Simulation summary

DFT (LDA) gives Sn(Pt) in Pt3NaO4 [Pm-3n, No. 223] (1 out of 12) (remark: doubtful: it includes the strain energy of another functional's geometry) a substitution energy E_sub of -2.0 eV. PBEsol+DMFT predicts that the Sn2AgNi3Sb (010) surface [Cm, No. 8] (8.2 Å slab) has a maximum PM-phase persistent d-shell moment of 0.148 μ_B, a maximum equal-time d-shell moment of 0.974 μ_B and a mass enhancement m*/m of 1.317. PET-OMAD-S (machine-learned potential) gives V(Te)^0 (site 3 of 3) in SnGe4S2Te3 [Cm, No. 8] (vs. pure elements, 30 atoms/cell) a defect formation energy of 1.9 eV. DFT-r2SCAN predicts that a (100) surface slab of GaPtCoTi (roughly 10 Å in thickness, outermost Ga sites occupied by In) has a theoretical bandgap of 0.0 eV.